Crystal; Space group; Case; Functional; Remark; Result
β-Si3N4(0001) with NH2 at 6.0 × 10¹⁴ cm⁻² and NH at 6.0 × 10¹⁴ cm⁻²; -; "reaction N-Si(NCO)3* + NH3 → N-Si(NCO)2(NH2)* + HNCO (co-reactant's ligand exchange; following N-H* + Si(NCO)4 → N-Si(NCO)3* + HNCO; the grafted Si is bonded to one NH of the surface), 1.50 nm² cell"; r2SCAN+rVV10; -; calculated gap of the thin slab with its surface states (before the step) 3.92 eV
gaseous WCl3(NH2); -; name: amidotrichlorotungsten; binary-encounter-Bethe (BEB) theory on G0W0 levels//ωB97X-D3(BJ); not checked against measurements; "total electron-impact ionization cross section at 50 eV 18.0 Å²; total electron-impact ionization cross section at 70 eV 18.7 Å²; total electron-impact ionization cross section at 100 eV 17.9 Å²; total electron-impact ionization cross section at 200 eV 13.9 Å²; total electron-impact ionization cross section at 500 eV 8.03 Å²; total electron-impact ionization cross section at 1000 eV 4.83 Å²"
non-crystalline In–Ga–Zn oxide with [In]:[Ga]:[Zn] = 1:4:1; -; O atom (neighbours Ga at 1.83 Å (which has 4 O), Ga at 1.87 Å (5 O), Ga at 2.01 Å (6 O)), defect-free, quenched sample 2, 1 eV broadening, energy scale calibrated to ZnO's measured peak; r2SCAN with half a core hole; "not checked against measurements; a learned potential made the glass"; "peak cross-section of the O K-edge absorption (1st of 2 peaks) 1.42 Mb; peak cross-section of the O K-edge absorption (2nd of 2 peaks) 0.84 Mb"
borophosphosilicate glass with three B and two P to 14 Si (modelled as Si28B6P4O75); -; reaction P-O + HCl → P-Cl + H-O of one molecule with one P-O bond, at one 1.57 Å bond picked as typical, with the attacked P bonded to 4 O, and the leaving O to 1 P and 1 Si at an angle of 123° to the bond, in the product; r2SCAN+rVV10; the glass is a bond-switching model; "Bader charge of the attacked P 3.58 e; Bader charge of the leaving O -1.47 e; Bader charge of the molecule's Cl -0.60 e; Bader charge of the transferred H 0.67 e"
GaN(10-10) with NH2 and H coadsorbed one per site on all first-layer Ga and N atoms respectively; -; "band of the Ga-N stretch of NH bonded to Ga and Hf (mixed with the Ga-N stretch of NH2 bonded to Ga and Hf; one mode per cell) at the reacting site after the step N-H* + HfCl4 → N-HfCl3* + HCl, 1.0 nm² cell"; PBEsol; "not checked against measurements; the product may have lower forms"; infrared intensity (per cell, field normal to the surface) 0.8 km/mol
hydroxylated (-111) surface of monoclinic HfO2, with 2.3 terminal and 2.3 bridging OH per nm², after 4.6 OH per nm² have been exchanged for Cl; -; one impact of a neutral 25 eV Ar atom, incident along the normal, on a line that passes 0.71 Å from Cl 1.5 Å above the top and 0.86 Å from Hf 0.8 Å below the top, slab at 0 K, at the moment of the greatest force on the projectile; r2SCAN molecular dynamics; one trajectory, not a mean; "force on the projectile 27.0 eV/Å; distance from the projectile to the nearest Cl atom 1.71 Å; depth of the projectile (below the host's highest atom, negative above it) -2.74 Å; kinetic energy of the projectile 10.71 eV"
rutile SnO2; P42/mnm; N migration by the interstitial mechanism, path: the lowest for long-range travel along one line, charge +3; r²SCAN; not checked against measurements; "migration barrier at a hydrostatic volume change of -1.5% 0.602 eV; migration barrier at a hydrostatic volume change of +1.5% 0.708 eV; migration barrier at -2% biaxial strain in the (001) plane 0.562 eV; migration barrier at +2% biaxial strain in the (001) plane 0.693 eV; migration barrier at -1% strain under uniaxial stress along [100] in the most favourable orientation 0.662 eV; migration barrier at +1% strain under uniaxial stress along [100] in the most favourable orientation 0.679 eV"
clean W(110); -; C atom (bonded to 2 H, C and Zn, and to W of the surface) of intact adsorbed ZnEt2, coverage 0.88 per nm²; r2SCAN+rVV10; at best metastable, as a reacted form is lower; "shortest bond length C-H 1.10 Å; longest bond length C-H 1.12 Å; bond length C-C 1.52 Å; bond length C-Zn 2.25 Å; bond length C-W (to the surface) 2.34 Å; height above the adsorbate-free surface's top heavy atom 2.4 Å"